Q: What does ωB97M-V/SMD//B3LYP-D4 with no outer waters give for the water-solvated [Si(OH)4] complex (singlet with a tetrahedral ligand arrangement)?
A: The Wiberg bond order from Si to hydroxide is 0.75.